Calculated properties

Formula, Symmetry, System, Functional, Remark, log₁₀(N_vac/N_host) for a trapped Br fraction of 0.5 at T = 100 °C, log₁₀(N_vac/N_host) for a trapped Br fraction of 0.5 at T = 400 °C, log₁₀(N_vac/N_host) for a trapped Br fraction of 0.5 at T = 800 °C
cubic trimolybdenum silicide (Mo3Si), "Pm-3n, #223", V_Si–Br complex, RPBE on rescaled r2SCAN geometries, "not checked against measurements; the small cell strains the interstitial, raising its energy", -104.8, -58.5, -37.0
cubic IrAl, "Pm-3m, #221", V_Ir–Br complex, PBEsol on rescaled r2SCAN geometries, "not checked against measurements; the real crystal is probably full of vacancies, unlike this ideal one; the small cell strains the interstitial, raising its energy", -73.8, -41.3, -26.1
cubic ruthenium monosilicide (RuSi), "Pm-3m, #221", V_Si–Br complex, RPBE on rescaled r2SCAN geometries, "not checked against measurements; the small cell strains the interstitial, raising its energy", -74.8, -41.0, -25.3